WPd3 in Pm-3n was studied in DFT (PBEsol), where its bulk modulus B0 equals 252 GPa.

Within DFT (PBEsol), Zn8Sn in I4/mmm (fixed Cu8Sn cell) is found to have a bulk modulus B0 of 224 GPa.

Within rVV10, C6H6N2OTe2 in P2_1 (remark: doubtful) is found to have a CBM effective mass of 6.26 m₀.

Pb5MgSe3Te3 in P3m1 (-3% (11-20) biaxial strain) was studied in GFN1-xTB (tight binding), where its strain energy equals 17.90 meV per atom and its average in-plane stress (tensile positive) equals -3.727 GPa.

Within r2SCAN-L, CrMnPt6 in P4/mmm (-1% (110) biaxial strain) is found to have a net spin moment of 0.90 μB per atom.

Within BEEF-vdW, Mo2Al2C in P6_3/mmc is found to have an electronic density of states near the Fermi level (within about 0.2 eV) of 0.401 states/eV per atom.

HgF in I4/mmm (at 0.5 GPa) was studied in evGW0@PBEsol, where its calculated minimum direct energy gap equals 4.169 eV.

Ba3CaLa2N4 in Pm (under 4.5 GPa pressure) was studied in BEEF-vdW, where its electronic density of states near the Fermi level (within about 0.2 eV) equals 0.331 states/eV per atom.